Compound & System & Method & Remark & Result \\
\hline
rocksalt AlN co-doped with 4.17% Zn on the cation sublattice and 4.17% O on the anion sublattice & zero pressure, one Al46Zn2N46O2 SQS & HSE06 on r2SCAN+rVV10 geometries & the same calculation in r2SCAN+rVV10 missed its lab check & ΔE vs. wurtzite (B4) 309.6 meV per formula unit \\
Mg on Pd's site in amorphous Pd80Si20 & mean over sites & r²SCAN & this method missed its lab check; a learned potential made the glass; some hops differ from the host atom's; only 1 site gave a value; sites were chosen for an easy hop of the host's atom & activation energy offset from palladium self-diffusion by vacancy hopping (migration energy difference minus vacancy binding energy) -0.20 eV \\
monoclinic O2Zr & complex formed by a Hf atom occupying a Zr lattice site and a Ga atom occupying a Zr lattice site, charge 0, spin 1/2, about C1 symmetry, nucleus: O with 3 Zr at 2.05 to 2.21 Å, 2.72 Å from the atom with the most spin & r2SCAN on HSE06 geometries & a lower, rearranged state exists & spin-up minus spin-down electron count in the atom's Voronoi cell 0.066 electrons \\
rhombohedral perovskite AlLaO3 & complex formed by a H interstitial and a N atom occupying an O lattice site, most stable geometry for each charge state & r²SCAN & rough, as the host's stress is far from linear; the pair may not be bound; not checked against measurements & relaxation volume ΔV_rel of the -2 charge state, Fermi energy at the valence band edge 9.6 Å3; relaxation volume ΔV_rel of the -2 charge state, Fermi energy at the conduction band edge 11.5 Å3; rate of change of the formation energy with equibiaxial tensile strain in (001), charge -2, Fermi level at the top of the valence band -103 meV/%; strain derivative of the defect formation energy for uniaxial stress along [100] (tensile strain positive), charge state -2, EF at the VBM, minimum over defect orientations -117 meV/%; max ∂E_form/∂ε for [100] uniaxial stress, tension positive, maximum taken over orientations, charge state q = -2, εF = VBM 35 meV/% \\
V_Ga–2H near the a-Al2O3/a-InGaZnO4 interface & in the amorphous InGaZnO4, 2.2 Å away from interface 1 & HSE & one site in one model; a metastable level; the glass itself may hold the carrier; includes a wider rearrangement of the stack; this method missed its lab check & (+2/+1) charge transition level above the a-InGaZnO4 VBM 0.68 eV; (+1/0) charge transition level above the a-InGaZnO4 VBM 2.11 eV \\
a-InGaO (In:Ga = 3:1) & In atom (with a share of the trapped electrons; neighbours O at 2.09, 2.15 and 2.32 Å; nearest metal In at 2.85 Å; 3.81 Å from the defect) at interstitial H (charge -1; as a hydroxyl; nearest metals In at 2.5 Å, In at 2.5 Å, In at 2.6 Å, In at 2.8 Å and In at 3.2 Å) & r²SCAN & not checked against measurements; a learned potential made the glass; metals trap two of the electrons, and in HSE06 such forms are almost never as stable as charge +1; includes a lasting rearrangement of the glass; without the cell's charged background, about 0.2 eV higher per unit of positive charge; with the core hole its sign may differ & initial-state In 1s core-level binding energy shift relative to the In average in the defect-free film 0.48 eV; initial-state In 1s core-level binding energy shift relative to the same atom in the defect-free structure 0.08 eV \\
product complex (PC) for RuH(O)F3 + H2 → RuH2(O)F2 + HF (protolysis, gas phase) & spin-zero state & ωB97X-D3(BJ) & - & hydrogen–fluorine distance for the bond that the reaction forms 0.95 angstrom; H-F Mayer bond order (bond formed by the reaction) 0.91 \\
amorphous Ga-Zn oxide (Ga:Zn = 1:5) & Zn atom (bonded to 4 O at 1.94 to 2.03 Å) (the lower in coupling of 2 such), defect-free, quenched sample 5 & LAK on r2SCAN geometries & such values missed their lab check; a learned potential made the glass & ⁶⁷Zn quadrupolar coupling constant C_Q 18.6 MHz \\